Within r2SCAN with HSE06 band edges, arsenic replacing oxygen in Zn2SnO4 (zinc orthostannate) (P4_122) (lattice site 8d, neighbors Zn ×3 and Sn ×1 at avg. 2.04 Å, best-case growth for incorporation, element-referenced chemical potentials As: 0 eV, O: -2.62 eV) (remark: a lower state may be missing; an unsure finite-size correction; not checked against measurements) is found to have a formation energy at the VBM for charge state +7 of -5.83 eV and a formation energy at the VBM for charge state +5 of -5.96 eV.

Within transition-state theory on HSE06-D3(BJ)//r2SCAN+rVV10, the reaction O-ZrCl(OH)2* + H2O → O-Zr(OH)3* + HCl (co-reactant's ligand exchange; following O-H* + ZrCl4 → O-ZrCl3* + HCl and then O-ZrCl3* + H2O → O-ZrCl2(OH)* + HCl and then O-ZrCl2(OH)* + H2O → O-ZrCl(OH)2* + HCl; the grafted Zr is bonded to one O and one OH of the surface) on (101) surface of α-cristobalite SiO2 with 4.9 Q³ silanols per nm² (1.63 nm² surface cell) (remark: r2SCAN+rVV10 missed its lab check on barriers; the products lie above the transition state; the saddle may be that of another motion) is found to have a log10 of the gas-surface reaction rate per available site (s⁻¹) at a reactant partial pressure of 1 Torr and 100 °C of 1.5, a log10 of the gas-surface reaction rate per available site (s⁻¹) at a reactant partial pressure of 1 Torr and 200 °C of 1.8, a log10 of the gas-surface reaction rate per available site (s⁻¹) at a reactant partial pressure of 1 Torr and 300 °C of 2.1, a log10 of the gas-surface reaction rate per available site (s⁻¹) at a reactant partial pressure of 1 Torr and 400 °C of 2.2, a log10 of the first-order rate constant in s⁻¹ for barrier crossing from the adsorbed state at 100 °C of 3.3 and a log10 of the first-order rate constant in s⁻¹ for barrier crossing from the adsorbed state at 200 °C of 5.3.

the breaking of the Si-N bond by OH⁻(aq) in SiN_x modeled as the cluster Si(NH2)2F-NHSiH3 (associative attack at 1 molar etchant, with 6 more water molecules included explicitly) was studied in PBE0-D3(BJ)/SMD//B3LYP-D4 (remark: this method missed its lab check; the change with temperature is unreliable; ωB97M-V's Si-N barriers are far below those from measured etch rates), where its log10 of the reaction rate per bond in 1/s from the Eyring equation at 80 °C with 1 M etchant equals 4.3.

Within ωB97X-D3(BJ), the transition state of the gas-phase ligand exchange SiF4 + Si(CH3)3(N(CH3)2) → SiF3N(CH3)2 + SiF(CH3)3 (singlet path) is found to have a bond-breaking Si···F distance of 1.90 angstrom, a Mayer bond index of the breaking Si···F bond of 0.54, a bond-breaking Si···N distance of 2.14 angstrom, a Mayer bond index of the breaking Si···N bond of 0.51, a r(Si–N) for the bond being formed of 1.80 angstrom and a Mayer bond order of the developing silicon–nitrogen bond of 0.89.

Within r2SCAN ΔSCF, an O atom (bonded to 3 Al at 1.87 to 1.93 Å and 1 Ti at 2.20 Å; bonded to the added Al; 2.1 Å into the amorphous Al2O3 from the electrode's outer plane) at Al on N's site (2.1 Å into the amorphous Al2O3 from the electrode's outer plane) in a stack of amorphous Al2O3 layer between (001)-oriented TiN electrodes with an additional 5.2 oxygen atoms per square nanometre (remark: atoms' shifts narrowly missed their lab check; one small model of the interface; the stack has a lower, rebuilt form; includes a wider rearrangement of the stack; atoms move off their sites; the oxide's binding energies are probably too high) is found to have an O 1s BE (vs. E_F, calibrated to one measured line) of 531.97 eV.

Within r2SCAN, Pd on Zr's site in monoclinic ZrO2 (P21/c) (net spin 2 μB at charge +2 and 1 μB at charge +1, in a metastable form at charge +1) (remark: the same atoms are lower as another defect; one charge would lose its carrier to a band) is found to have a generalised configuration coordinate offset ΔQ between the +2 and +1 charge states of 1.95 amu^½ Å and a largest atomic displacement between the +2 and +1 charge states of 0.13 angstrom.

An In atom (in CH3In; bonded to C, and to 3 Pt of the surface) of reacted InMe3 (split into CH3In (on Pt) and 2 × CH3 (on Pt)) on clean (111) surface of platinum (surface coverage 0.94 nm⁻²) was studied in r2SCAN ΔSCF on r2SCAN+rVV10 geometries (remark: not checked against measurements; other products may be lower), where its work-function-corrected In 3d5/2 core-level shift relative to In bonded to 3 C in gaseous InMe3 (adsorbate-free surface Φ added) equals -0.84 eV, its initial-state part of the In 3d5/2 shift (relative to In bonded to 3 C in gaseous InMe3, after adding the adsorbate-free surface's work function) equals 2.10 eV and its final-state (screening) part of the In 3d5/2 shift (relative to In bonded to 3 C in gaseous InMe3, after adding the adsorbate-free surface's work function) equals -2.94 eV.

An O vacancy (charge 0; 2.7 Å into the amorphous Al2O3 from the interface at the Ga face (0001) of Al0.25Ga0.75N; nearest its centre are Al at 1.5 Å, Al at 1.7 Å and Al at 1.9 Å) in a stack of Al0.25Ga0.75N(0001) with an overlayer of Al2O3 was studied in PBEsol on HSE06 geometries (remark: atoms' shifts narrowly missed their lab check; one small model of the interface; the glass has partly ordered; atoms move off their sites), where its defect-induced initial-state O 1s core-level shift for one atom 2.6 Å from the defect center equals -0.27 eV, its defect-induced initial-state O 1s core-level shift for one atom 2.7 Å from the defect center equals 0.60 eV, its defect-induced initial-state O 1s core-level shift for one atom 2.8 Å from the defect center equals 0.22 eV, its defect-induced initial-state Al 2p core-level shift for one atom 3.0 Å from the defect center equals -0.07 eV, its defect-induced initial-state O 1s core-level shift for one atom 3.0 Å from the defect center equals -0.24 eV and its defect-induced initial-state O 1s core-level shift for one atom 3.1 Å from the defect center equals -0.12 eV.

Within r2SCAN, an Ru atom dissolved interstitially in amorphous La2Hf2O7 (net charge +1, mean of per-cell minimum-energy sites) (remark: this method missed its lab check; a learned potential made the glass) is found to have a nearest-neighbour distance from Ru of 2.01 angstrom.

A fluorine interstitial next to substitutional zinc in diamond cubic silicon (M_tot = 1 μ_B at q = 0, M_tot = 0 μ_B at q = -1) was studied in DD-r2SCAN (remark: such values missed their lab check), where its PL FWHM (0 K, electron capture, initial charge 0) equals 0.16 eV and its spectral width of the emission at T = 0 K (h⁺ capture, initial q = -1) equals 0.11 eV.

Within r2SCAN+rVV10//rev-vdW-DF2, the reaction AlH2(Me-amd)* → AlH(Me-amd)* + H* on Al-terminated Ni2Al3(10-11) (Me-amd: N,N'-dimethylacetamidinate) (remark: this method puts whole depositions too far uphill) is found to have a reaction energy with each species adsorbed separately of 0.06 eV.

Within rev-vdW-DF2, an ordered monolayer of the phosphonic acid C7H9O3P (R-PO(OH)2 → RPO3H* + ½ H2, R = benzyl) on (111) face of bare rhodium (4.6 molecules/nm², 2 per cell) (remark: not checked against measurements) is found to have a ΔE_rxn per molecule (vs uncoated surface + gas, negative if favourable) of -1.68 eV, a SAM formation energy per area vs the unfunctionalized surface and gas-phase precursor (favorable when negative) of -7.7 eV/nm² and a substrate work function before coating of 5.46 eV.

Within PBEsol, sphalerite-type AlN with 4.17% Si occupancy of the cation sites and 4.17% C occupancy of the anion sites (unstressed, disorder represented by a single Al46Si2C2N46 quasirandom cell) (remark: not checked against measurements) is found to have a ΔE vs. wurtzite (B4) of 43.5 meV per formula unit.

Within optB88-vdW//rev-vdW-DF2, the reaction Al(C2H5)Cl* → AlCl* + C2H5* on Al-terminated NiAl(100) (remark: this method puts whole depositions too far uphill) is found to have a reaction energy with each species adsorbed separately of -0.53 eV.

Within HSE06, Ta on Ti's site in rutile TiO2 (P42/mnm) (net spin 0 μB at charge +1 and 1 μB at charge 0) (remark: depends on the cell's size; such values missed their lab check) is found to have a Franck–Condon energy E_FC in final charge state +1, from the ground-state geometry of initial charge state 0 of 0.89 eV, a Huang–Rhys S of the final charge state +1 after a vertical transition at the geometry of charge state 0 of 16, a ħω_eff, charge state q = +1, along the +1/0 configuration coordinate of 46 meV, a Franck–Condon energy E_FC in final charge state 0, from the ground-state geometry of initial charge state +1 of 0.51 eV, a Huang–Rhys S of the final charge state 0 after a vertical transition at the geometry of charge state +1 of 9.1 and a ħω_eff, charge state q = 0, along the +1/0 configuration coordinate of 40 meV.

Within LAK with a full core hole on r2SCAN geometries, an O atom (of a hydroxyl; neighbours In at 2.20 Å (which has 6 O), In at 2.23 Å (6 O), In at 2.29 Å (6 O); H at 0.995 Å; 1.0 Å from the defect) at interstitial H (charge +1; as a hydroxyl; nearest metals In at 2.6 Å, In at 2.7 Å, In at 2.7 Å, In at 2.8 Å and In at 3.0 Å) in a-InZnO (In:Zn = 5:1) (convolved with a 1 eV broadening function, energies calibrated on the observed peak of ZnO) (remark: not checked against measurements; a learned potential made the glass) is found to have an absolute height of the 1st of 2 peaks in the oxygen K-edge absorption spectrum of 0.86 Mb and a σ_peak (O K-edge, 2nd of 2 peaks) of 1.35 Mb.